Computed values

Q: What does optB88-vdW give for WMo₂NbSe₈ (Pmm2, no. 25) (-0.75% biaxial strain in the (010) plane)?
A: The density of states within about 0.4 eV of the Fermi level is 0.334 states/eV per atom.

Q: What does PET-MAD-S 1.6 (machine-learned potential) give for CdZnSi (P-6m2)?
A: The volume is 18.8 Å³/atom.

Task: estimate the GFN1-xTB (tight binding) result for Ga₆P₅As (R3, no. 146).
Answer: lowest optical phonon at the zone centre (negative if imaginary) 67.24 cm⁻¹

Q: What does GFN1-xTB (tight binding) give for Bi2Te3 (R-3m) (remark: without LO-TO splitting)?
A: The top optical phonon is 176 cm-1.
As measured, it has a highest zone-centre phonon of 134 cm⁻¹ (single crystal, 298 K, A1g Raman mode, bulk, Raman spectroscopy).

Task: estimate the MACE-MPA-0+D3(BJ) (machine-learned potential) result for Cd2HgZn3Se6 (P3m1).
Answer: shear modulus (Hill average) 15.69 GPa, Young's modulus (Hill average) 42.94 GPa, elastic constant C11 74.35 GPa, elastic constant C12 44.61 GPa, elastic constant C13 37.41 GPa and elastic constant C33 105.4 GPa

Q: What does DFT (PBEsol) give for ordered In₀.₈Al₀.₂As (Cm, no. 8)?
A: The volume is 27.1 Å³/atom.

Q: What does DFT (r2SCAN) give for TaAuN₂ (R-3m, no. 166)?
A: The hole mass (harmonic mean over directions) is 0.156 m_e.

Task: estimate the PET-OMat-S (machine-learned potential) result for PtPd₂Fe (Pmmm, no. 47).
Answer: volume 14.2 Å³/atom

Task: estimate the DFT (PBE) result for ZnPdP₄ (Pc, no. 7) (-1% uniaxial strain along [001]).
Answer: mean electron mass 0.29 m_e

Task: estimate the PBE+rVV10L result for ZrSSe (C2/m, no. 12) (-0.75% uniaxial strain along [010]).
Answer: calculated smallest direct gap 0.453 eV

Q: What does DFT (PBE) give for TaGe (P63/mmc)?
A: The volume is 22.2 Å³/atom.

Q: What does DFT (PBEsol) give for Ga₅BN₄P₂ (P3m1, no. 156) (on the lattice of Ga5BN4As2)?
A: The density of states within about 0.4 eV of the Fermi level is 0.058 states/eV per atom.

Task: estimate the DFT (r2SCAN) result for Sr2N (R-3m) (+2.4% uniaxial strain along [0001]).
Answer: volume 30.5 Å³/atom

Q: What does GW (G0W0@PBE) give for cubic TaNaO₃ (+1% biaxial strain in the (001) plane)?
A: The calculated band gap is 3.50 eV.
Experimentally, unstrained TaNaO3 (phase not stated) has a band gap of 4.0 eV (powder, NiO-loaded photocatalyst).

Q: What does HSE06@PBE give for Na2LiAg2F5 (Imm2) (at 6 GPa)?
A: The calculated band gap is 2.63 eV.

Task: estimate the DFT (PBE) result for PdPtTe₂Se₂ (Pm, no. 6) (+2.4% uniaxial strain along [010]).
Answer: density of states within about 0.2 eV of the Fermi level 0.413 states/eV per atom

Task: estimate the DFT (r2SCAN) result for Al3AsBi2 (P3m1).
Answer: volume 28.9 Å³/atom

Q: What does DFT (r2SCAN) give for NbTa₅N₃ (Cm, no. 8) (-2% biaxial strain in the (001) plane)?
A: The calculated band gap is 0.00 eV.

Task: estimate the DFT (PBEsol) result for AlBiLa₂O₆ (C2/m, no. 12) (remark: doubtful: it includes the strain energy of another functional's geometry).
Answer: energy of formation -2.89 eV/atom

Task: estimate the DFT (PBE) result for Co8Si3Ge (Pm) (spins ferromagnetic).
Answer: net moment 0.21 μB/atom

Task: estimate the LAK result for Cd3Ga (R-3m).
Answer: volume 23.3 Å³/atom

Q: What does DFT-LDA give for Co₂Mn (P-3m1, no. 164) (at 7.5 GPa) (remark: without LO-TO splitting)?
A: The top optical phonon is 338 cm-1.

Q: What does DFT (PBEsol) give for GeSc₂Se₂Te₂ (P1, no. 1)?
A: The density is 5.391 g/cm³, the mean distance to the nearest neighbour is 2.703 Å, the lattice constant a is 6.779 Å, the lattice constant b is 6.857 Å and the lattice constant c is 8.035 Å.

Q: What does DFT (r2SCAN) give for Mg₂Li (P6₃/mmc, no. 194) (+2% uniaxial strain along [0001], other dimensions held) (remark: doubtful)?
A: The density of states within about 0.2 eV of the Fermi level is 0.366 states/eV per atom.